We ran r2SCAN+rVV10 on CrSe$_{6}$V$_{2}$ [C2/m] and found that its shear modulus G is 19.8 GPa, its Young's modulus is 50.5 GPa, its Poisson ratio (ν) is 0.28, its density is 5.56 g/cc, its bulk modulus B is 32.8 GPa and its elastic anisotropy (universal index) is 3.5.